Ca3Sn2PbSe6 [C2/m] by r2SCAN+SOC -> energy of mixing from CaPbSe2 and CaSnSe2 in the P4/mmm structure -0.371 meV/atom
Cd₄BrCl₇ [Pm] by r2SCAN+D3(BJ) -> mean electron mass 0.37 m_e